When Mn₂GaV₂Se₈ (Imm2, orthorhombic) is calculated with r2SCAN, the density of states at the Fermi level is 0.24 per eV per atom. When Mg₄NiSb (Immm, orthorhombic) is calculated with r2SCAN, the CIE L* is 82, the a* (CIELAB colour) is 1, the b* is 1 and the colour coordinate C* (CIELAB) is 1. When AgCuSbO₄ (Imma, orthorhombic) is calculated with r2SCAN+U, the θCW is 48 K. When SrPd₄Sn₁₂ (Im3̄, cubic) is calculated with r2SCAN, the R at λ = 450 nm is 66 %, the R at λ = 550 nm is 67 %, the R at λ = 633 nm is 64 % and the R at λ = 650 nm is 63 %. We ran r2SCAN+rVV10 on C₄H₇LiO₆ (P2₁/c, monoclinic) and found that its principal EFG component Vzz at the Li site is 0.127 ×10²¹ V/m², its asymmetry parameter η of the Li EFG tensor is 0.67, its abs(CQ) for Li is 0.123 MHz and its highest Li NQR frequency is 0.066 MHz. We ran r2SCAN on ScMn₄Ge₆ (I4̄2m, tetragonal) and found that its abs(CQ) for Mn is 39.4 MHz and its highest Mn NQR frequency is 11.3 MHz. We ran r2SCAN on SrAu₄In (F4̄3m, cubic) and found that its nearest-neighbour Au–Au distance is 2.82 Å, its first-neighbor distance r(Au–In) is 3.32 Å and its first-neighbor distance r(Sr–Au) is 3.32 Å. When CaYZnGa (F4̄3m, cubic) is calculated with r2SCAN, the average Bader volume of Ca is 14.1 Å^3, the average Bader volume of Y is 18.4 Å^3, the average Bader volume of Zn is 27.7 Å^3 and the average Bader volume of Ga is 32.7 Å^3. When GeSi (P2₁, monoclinic) is calculated with r2SCAN, the 4s orbital population per Ge atom (occupied states) is 1.3, the centroid of the occupied Ge 4s PDOS (E_VBM = 0) is -9.33 eV, the 4p orbital population per Ge atom (occupied states) is 2.8, the centroid of the occupied Ge 4p PDOS (E_VBM = 0) is -3.68 eV, the 3p orbital population per Si atom (occupied states) is 2.7 and the centroid of the occupied Si 3p PDOS (E_VBM = 0) is -3.88 eV. We ran r2SCAN on TlTaTeO₆ (P312, trigonal) and found that its distance to the convex hull is 87 meV atom⁻¹, its atomisation energy per atom is 5.06 eV atom⁻¹, its density is 6.71 g/cm3 and its formation energy with SOC is -1.768 eV atom⁻¹. We ran r2SCAN on Y₃HfNi₈ (R3m, rhombohedral) and found that its N_4d(EF) of Y in states/(eV·Y atom) is 0.44, its N_5d(EF) of Hf in states/(eV·Hf atom) is 0.66 and its N_3d(EF) of Ni in states/(eV·Ni atom) is 0.41. We ran r2SCAN on RhPtGa (Pnma) and found that its computed energy gap is 0.00 eV.